Simulation summary

monoclinic ZrO2 (No. 14), C_O defect, charge +2, spin 1, on the O site with 3 Zr at a mean 2.09 Å, about C1 symmetry, nucleus: O with 4 Zr at 2.15 to 2.28 Å, 2.67 Å from the atom with the most spin | PBEsol on HSE06 geometries (remark: this charge is never the stable one; the ground state is unsure) | a_iso(¹⁷O) -5.61 MHz | anisotropic part b of the ¹⁷O hyperfine interaction (A∥ = a_iso + 2b) -2.38 MHz | ¹⁷O quadrupole coupling constant -0.51 MHz | spin density integrated over the atom's Voronoi cell 0.043 electrons
monoclinic indium gallium zinc oxide InGaZnO4 (No. 10), Co_Ga defect, Ga and Zn ordered in rows, charge 0, spin 2, about Cs symmetry, nucleus: O with 1 Co at 1.87 Å, 1 Ga at 1.89 Å and 1 Zn at 2.01 Å, 1.87 Å from the atom with the most spin, mean of 2 alike | r²SCAN on HSE06 geometries (remark: in a test radical the isotropic part was over 25% off the all-electron value) | a_iso(¹⁷O) -19.6 MHz | anisotropic part b of the ¹⁷O hyperfine interaction (A∥ = a_iso + 2b) -3.15 MHz
alpha-quartz SiO2 (No. 154), Cr_Si defect, charge 0, spin 1, about C2 symmetry, nucleus: O with 1 Si at 1.62 Å and 1 Cr at 1.74 Å, 1.74 Å from the atom with the most spin, mean of 2 alike, the higher in isotropic coupling's size of 2 such | PBEsol on HSE06 geometries | a_iso(¹⁷O) 2.02 MHz | anisotropic part b of the ¹⁷O hyperfine interaction (A∥ = a_iso + 2b) 2.90 MHz | ¹⁷O quadrupole coupling constant -3.95 MHz | spin density integrated over the atom's Voronoi cell 0.055 electrons
tetragonal SrTiO3 (No. 140), V_Sr–V_O, charge +1, spin 1/2, on the O site with 4 Sr and 2 Ti at a mean 2.49 Å, about C1 symmetry, nucleus: O with 2 Ti at 1.93 to 2.30 Å and 3 Sr at 2.58 to 2.94 Å, with the most spin, mean of 2 alike | DD-PBE0 on HSE06 geometries (remark: this charge is never the stable one; some of the distortion may be the host's own) | a_iso(¹⁷O) -40.5 MHz | anisotropic part b of the ¹⁷O hyperfine interaction (A∥ = a_iso + 2b) -73.5 MHz | ¹⁷O quadrupole coupling constant -7.30 MHz | spin density integrated over the atom's Voronoi cell 0.469 electrons
alpha-Al2O3 (R-3c), Fe on Al's site, charge +1, spin 1, about C1 symmetry, nucleus: O with 3 Al at 1.88 to 2.02 Å and 1 Fe at 1.90 Å, 1.9 Å from the atom with the most spin | PBEsol on HSE06 geometries | a_iso(¹⁷O) -1.34 MHz | anisotropic part b of the ¹⁷O hyperfine interaction (A∥ = a_iso + 2b) 2.81 MHz | ¹⁷O quadrupole coupling constant -3.87 MHz | spin density integrated over the atom's Voronoi cell 0.013 electrons
monoclinic HfO2, Hf_i defect, charge +3, spin 1/2, about C1 symmetry, nucleus: O with 3 Hf at 2.00 to 2.08 Å, 3.98 Å from the atom with the most spin | r²SCAN on HSE06 geometries (remark: in a test radical the isotropic part was over 25% off the all-electron value) | a_iso(¹⁷O) -2.57 MHz | anisotropic part b of the ¹⁷O hyperfine interaction (A∥ = a_iso + 2b) -2.68 MHz
wurtzite ZnO (No. 186), Co_Zn defect, charge +1, spin 2, about Cs symmetry, nucleus: O with 1 Co at 1.86 Å and 3 Zn at 2.02 to 2.06 Å, 1.86 Å from the atom with the most spin | DD-PBE0 on HSE06 geometries | a_iso(¹⁷O) -14.3 MHz | anisotropic part b of the ¹⁷O hyperfine interaction (A∥ = a_iso + 2b) -3.52 MHz | ¹⁷O quadrupole coupling constant -1.09 MHz | spin density integrated over the atom's Voronoi cell 0.203 electrons
hexagonal La2O3 (P-3m1), vacancy of La, charge -2, spin 1/2, about Cs symmetry, nucleus: O with 1 O at 2.41 Å and 6 La at 2.73 to 2.87 Å, with the most spin | DD-PBE0 on HSE06 geometries (remark: this charge is never the stable one; the state is in doubt) | a_iso(¹⁷O) -52.4 MHz | anisotropic part b of the ¹⁷O hyperfine interaction (A∥ = a_iso + 2b) -100 MHz | ¹⁷O quadrupole coupling constant -11.7 MHz | spin density integrated over the atom's Voronoi cell 0.671 electrons
monoclinic hafnium zirconium oxide HfZrO4 (No. 7), V_O–C_O, polar orthorhombic phase, Hf and Zr in alternate (001) planes, charge +3, spin 1/2, on the O site with 1 Hf and 2 Zr at a mean 2.11 Å and the O site with 2 Hf and 1 Zr at a mean 2.11 Å, about C1 symmetry, nucleus: O with 1 C at 1.40 Å, 1 Hf at 2.17 Å and 2 Zr at 2.21 to 2.28 Å, 1.4 Å from the atom with the most spin | hybrid DFT (HSE06) | a_iso(¹⁷O) -9.20 MHz | anisotropic part b of the ¹⁷O hyperfine interaction (A∥ = a_iso + 2b) -15.9 MHz | ¹⁷O quadrupole coupling constant -6.37 MHz | asymmetry parameter η 0.18 | spin density integrated over the atom's Voronoi cell 0.095 electrons | s-projected spin magnetization within the atom's PAW sphere 0.001 electrons
anatase TiO2 (No. 141), V_O–Al_Ti, charge +2, spin 1/2, about C1 symmetry, nucleus: O with 3 Ti at 1.90 to 2.03 Å, 2.7 Å from the atom with the most spin | PBEsol on HSE06 geometries (remark: the defect's images may have set the spin's place) | a_iso(¹⁷O) -7.24 MHz | anisotropic part b of the ¹⁷O hyperfine interaction (A∥ = a_iso + 2b) -11.6 MHz | spin density integrated over the atom's Voronoi cell 0.075 electrons
beta-Ga2O3 (C2/m), Mg on Ga's site next to a vacancy of O, charge 0, spin 1/2, on the O site with 3 Ga at a mean 1.91 Å and the Ga site with 6 O at a mean 2.00 Å, about C1 symmetry, nucleus: O with 4 Ga at 1.87 to 2.07 Å, 1.87 Å from the atom with the most spin | hybrid DFT (HSE06) (remark: this charge is never the stable one) | a_iso(¹⁷O) -35.4 MHz | anisotropic part b of the ¹⁷O hyperfine interaction (A∥ = a_iso + 2b) -6.81 MHz | ¹⁷O quadrupole coupling constant -2.46 MHz | asymmetry parameter η 0.07 | spin density integrated over the atom's Voronoi cell 0.041 electrons | s-projected spin magnetization within the atom's PAW sphere 0.004 electrons
bixbyite In2O3, V_In–Mg_In, charge -1, spin 1/2, on the In site with 6 O at a mean 2.18 Å and the In site with 6 O at a mean 2.19 Å, about C1 symmetry, nucleus: O with 1 Mg at 2.15 Å and 3 In at 2.17 to 2.20 Å, 2.78 Å from the atom with the most spin | r²SCAN on HSE06 geometries (remark: in a test radical the isotropic part was over 25% off the all-electron value) | a_iso(¹⁷O) -6.37 MHz | anisotropic part b of the ¹⁷O hyperfine interaction (A∥ = a_iso + 2b) -3.85 MHz
diamond (C), O_C defect, charge +1, spin 1/2, about C3v symmetry, nucleus: O with 3 C at 1.53 Å, part of the defect, 2.11 Å from the atom with the most spin | r²SCAN on HSE06 geometries (remark: in a test radical the isotropic part was over 25% off the all-electron value) | a_iso(¹⁷O) -207 MHz | anisotropic part b of the ¹⁷O hyperfine interaction (A∥ = a_iso + 2b) -10.8 MHz
β-Si3N4 (No. 176), O_i–H_i, charge 0, spin 1/2, about C1 symmetry, nucleus: O with 1 H at 0.97 Å, part of the defect and with the most spin | r²SCAN on HSE06 geometries (remark: this charge is never the stable one; in a test radical the isotropic part was over 25% off the all-electron value) | a_iso(¹⁷O) -87.1 MHz | anisotropic part b of the ¹⁷O hyperfine interaction (A∥ = a_iso + 2b) -99.6 MHz